## CdZnCl4 [C2/m], sheet, 2 layers
PBE+D3(BJ) results
theoretical electronic band gap: 3.90 eV

## cubic zinc sulfide (110), thickness t = 13.3 Å
PBEsol results
theoretical electronic band gap: 2.32 eV
observed: bulk ZnS (zincblende, F-43m): band gap 3.54 eV (300 K, direct)